compound & symmetry & case & lab value & method & remark & result \\
\hline
SnPtS4 & - & sheet & - & DFT (PBE) & - & average electron effective mass 0.54 mₑ \\
Cd2SeTe & P3m1 & (11-20) surface, 8.9 Å film & - & PET-OMat-S (machine-learned potential) & - & surface energy σ 0.16 J m⁻² \\
LaO8ScTa2 & Cm & neutral vacant O site (Va(O)) (site 1 of 8), 24-atom cell, from the pure elements & - & MACE-MPA-0 (machine-learned potential) & - & energy of formation 6.02 eV \\
Ge4NbTi(0 1 0) slab & Amm2 & 7.4 Å film & - & r2SCAN meta-GGA & - & theoretical band gap Eg 0.00 eV \\
O12Re3W & Pmm2 & N atom occupying an O lattice site (N(O)) (site 1 of 12), 4.17% N & - & rVV10 & - & lattice parameter a 3.782 angstrom; b-axis length 3.793 angstrom; cell length c 14.05 angstrom; average distance from the impurity site to its closest neighbour 1.703 angstrom; relative change in volume per atom 0.045 % \\
Cl2NbS2 & C2/m & neutral Li at an interstitial site (Li(i)), 30-atom cell & undoped Cl2NbS2 (C2/m): band gap = 1.89 eV (single crystal, 298 K, indirect, optical absorption) & DFT (PBE) & - & theoretical width of the largest electronic gap close to EF 0.917 eV; theoretical highest occupied to lowest unoccupied eigenvalue gap 0.000 eV \\
GaInO3 & Cm & neutral vacant In site (Va(In)) (4-fold site), 30-atom cell & undoped GaInO3 (β-Ga2O3 type, C2/m): band gap = 3.3 eV (approximate) & DFT-LDA & - & theoretical width of the largest electronic gap close to EF 1.215 eV; theoretical highest occupied to lowest unoccupied eigenvalue gap 0.032 eV \\
PtSi2Zr(1 0 0) slab & Pmn21 & 4.1 Å film & - & DFT (PBEsol) & doubtful: it includes the strain energy of another functional's geometry & surface energy σ 1.46 J m⁻² \\
tetragonal bismuthyl bromide & - & neutral vacant Bi site (Va(Bi)), 24-atom cell, from the pure elements & - & PET-OMat-S+D3(BJ) (machine-learned potential) & - & energy of formation 6.76 eV \\
diamond-cubic germanium(0 0 1) slab & - & 13.0 Å film, hydrogen-capped & - & HSE06 hybrid DFT & - & E_vac − E_VBM 4.99 eV \\
Ge2Ir3La & P6/mmm & neutral vacant Ge site (Va(Ge)), 36-atom cell & - & DFT (PBEsol) & - & near-Fermi-level density of states (DOS, window half-width ≈ 0.4 eV) 0.418 states/eV per atom \\
CoGe2Ni3Si2 & Pm & - & - & DFT (PBEsol) & - & lattice parameter a 5.238 angstrom; b-axis length 3.299 angstrom; cell length c 5.717 angstrom; conventional unit cell angle β 90.03 deg \\
SrPbF4 & R-3m & - & - & DFT (PBEsol) & - & second-order elastic constant C13 57.97 GPa; second-order elastic constant C33 111.2 GPa; second-order elastic constant C44 30.52 GPa; Poisson's ratio (Voigt–Reuss–Hill average) 0.331; vL (polycrystal) 4.278 km s⁻¹; polycrystalline transverse sound velocity 2.148 km s⁻¹ \\
GaSiV6 & Pm-3 & Cu atom occupying a Ga lattice site (Cu(Ga)), 1 in 4 & - & DFT (PBEsol) & - & near-Fermi-level density of states (DOS, window half-width ≈ 0.4 eV) 1.309 states/eV per atom \\
MnTe (manganese(II) telluride) & Fm-3m & - & MnTe (NiAs type, P63/mmc): ordered moment = 5 μB (for Mn) & DFT (PBEsol) & not the ground state & near-Fermi-level density of states (DOS, window half-width ≈ 0.2 eV) 0.743 states/eV per atom; average Fermi velocity 5.332 10⁵ m/s; spin polarization near the Fermi level -37.48 %; largest local spin magnetic moment μ_spin 3.789 Bohr magnetons \\
CdSe2Zn & P-4m2 & neutral vacant Zn site (Va(Zn)), under +3% of biaxial strain in the (001) plane, 32-atom cell & - & DFT (PBEsol) & - & average nearest-neighbor outward relaxation at the defect site -0.059 angstrom; largest displacement of a host atom 0.116 angstrom \\
AlN3Sc2 & C2/m & - & - & r2SCAN meta-GGA & - & cell volume per atom 10.5 A^3/atom \\
MoN2W(11-20) slab & P3m1 & 5.8 Å film & - & DFT (PBEsol) & - & surface energy σ 1.58 J m⁻² \\
AlBNP & Pmc21 & - & - & PBE+D3(BJ) & doubtful: it includes the strain energy of another functional's geometry & AlBN2–AlBP2 mixing energy (Pmc21 endmembers as reference) 114.7 meV atom⁻¹ \\
fcc ruthenium metal(1 1 0) slab & - & 5.3 Å film & - & PET-MAD-S 1.6 (machine-learned potential) & - & surface energy σ 3.07 J m⁻² \\
NNbTa & P3m1 & neutral vacant N site (Va(N)), 27-atom cell, from the pure elements & - & DFT (PBEsol) & - & energy of formation 3.05 eV \\
H2CrO2 & Cmc21 & sheet, 1 layer & - & r2SCAN meta-GGA & not the ground state; doubtful & mh* (harmonic average over directions) 2.321 mₑ \\
C4Cr3Nb(1 0 0) slab & C2/m & 4.8 Å film & - & DFT (PBE) & - & work function φ 3.80 eV \\
O4PbSi(1 0 0) slab & Pmn21 & 7.5 Å film & - & DFT-LDA & - & surface energy σ 1.04 J m⁻² \\
NbScSi2Te8 & Cm & - & - & DFT-LDA & doubtful: it includes the strain energy of another functional's geometry & formation energy per atom -0.36 eV per atom \\
Sc2In2AlGaN6 & Cm & - & - & PET-MAD-S 1.6+D3(BJ) (machine-learned potential) & doubtful: the cell and its end members may not have kept one structure & ScInAlN3–ScInGaN3 mixing energy (Cm endmembers as reference) 1.189 meV atom⁻¹ \\
GeO8SiSn2 & Immm & - & - & HSE06 hybrid DFT & doubtful: it includes the strain energy of another functional's geometry & SnGeO4–SnSiO4 mixing energy (Immm endmembers as reference) -8.686 meV atom⁻¹ \\
Ge4Si4Ta3W & Cm & - & - & DFT-LDA & - & near-Fermi-level density of states (DOS, window half-width ≈ 0.4 eV) 0.258 states/eV per atom \\
GaHf(11-20) slab & P-6m2 & 10.9 Å film & - & DFT (PBE) & - & average nearest-neighbor distance 2.863 angstrom; geometric slab thickness excluding atomic radii 9.132 angstrom; shortest nearest-neighbor distance 2.793 angstrom \\
AsBrTa & - & Ge atom occupying an As lattice site (Ge(As)) in a sheet, 25% Ge & - & DFT (PBEsol) & - & near-Fermi-level density of states (DOS, window half-width ≈ 0.4 eV) 0.584 states/eV per atom \\
AsGa3P2(0 1 0) slab & Cm & 5.8 Å film & - & DFT-LDA & - & E_vac − E_VBM 5.50 eV \\
NaLiNb2O6 & R3 & - & - & r2SCAN meta-GGA & - & theoretical width of the largest electronic gap close to EF 3.619 eV; theoretical highest occupied to lowest unoccupied eigenvalue gap 3.619 eV \\